Computed values

formula	space group	case	functional	remark	calculated electronic band gap [eV]
rhombohedral ScCuTe2	R-3m	-	vdW-DF	-	0.28
monoclinic ordered Sn0.5GeSi1.5N4	Cc	-	DD-r2SCANH	-	5.13
orthorhombic Cd3STe2	Imm2	-1% biaxial strain in the (001) plane	HSE	-	1.12
ThMn12-type LaFe12	-	-	HSE	-	0.00
monoclinic Al8N2AsP3Sb2	C2	-	LMBJ	-	1.40
orthorhombic WAs2	Cmc2_1	-1% uniaxial strain along [001]	HSE	-	0.00
orthorhombic MnB4	Pnnm	+3% biaxial strain in the (100) plane	r²SCAN	-	0.00
trigonal InSbSSe2	P3m1	-	MN15-L	-	0.74
cubic TbRu4Au	F-43m	on the lattice of TbMn4Au	PBEsol+SOC	-	0.00
monoclinic ordered Ga0.2Al0.8P0.4Sb0.5As0.1	C2	+2% biaxial strain in the (001) plane, other dimensions held	HSE	-	1.32
YGaO3	R3c	-	HSEsol	-	5.82
orthorhombic V2Co3Ni3	Pmmm	-	r²SCAN	doubtful	0.00